When Zn4Hg5S3Te6 (P1, No. 1) is calculated with DFT-r2SCAN, the mean distance from Zn to its 4 nearest neighbours is 2.577 Å.
When neutral antisite copper on the antimony sublattice in Mg6CuSb (Amm2, No. 38) (32-atom cell, from the pure elements) is calculated with r2SCAN+SOC (remark: doubtful: it includes the strain energy of another functional's geometry), the formation energy is 1.02 eV.
We ran DFT-PBEsol on Ta substituting for Ti in cubic SrTiO3 (Pm-3m) (1 in 8) and found that its lattice constant a is 3.914 Å, its mean distance from the doped site to its 6 nearest neighbours is 1.965 Å and its change in volume per atom is 1.415 %.
When the (010) surface of Si2N2O (Cmc21) (11.0 Å film) is calculated with RPBE, the ionization potential is 6.41 eV.
We ran r2SCAN+D3(BJ) on VMo3Te5S3 (Pm, No. 6) and found that its mean distance from Te to its 3 nearest neighbours is 2.729 Å and its mean distance from S to its 3 nearest neighbours is 2.431 Å.
We ran MACE-MPA-0 (machine-learned potential) on a neutral lanthanum-site vacancy in KLaTi2O6 (P4/mmm, No. 123) (40-atom cell, from the pure elements) and found that its formation energy is 12.22 eV.
When a neutral rubidium interstitial in RbLi2CaSe4 (Cm, No. 8) (32-atom cell) is calculated with DFT (LDA), the largest shift of a host atom is 0.291 Å.
When the (0001) surface of Nb3Te4 (P63/m, No. 176) (9.1 Å film) is calculated with DFT-PBE, the mean distance to the nearest neighbour is 2.755 Å, the distance between the film's outermost nuclei is 8.108 Å and the shortest distance between two atoms is 2.665 Å.